Task: estimate the r2SCAN+rVV10 result for RbSiF5 (P21/c).
Answer: shear modulus 16 GPa and Young's modulus 40 GPa

Q: What does DFT-r2SCAN give for VUCsO6 (P21/c)?
A: The shear modulus is 21 GPa and the Young's modulus is 54 GPa.